Calculated properties

Q: What does r2SCAN meta-GGA give for monoclinic In2O3 in C2/m (at a pressure of 2 GPa)?
A: The longest distance from In to its first shell of neighbours is 2.455 Å and the change in volume is -1.110 %.

Task: estimate the r2SCAN meta-GGA result for triclinic AgAu5In4Sb4 in P-1 (at a pressure of 6 GPa) (remark: doubtful).
Answer: longest distance from In to its first shell of neighbours 2.905 Å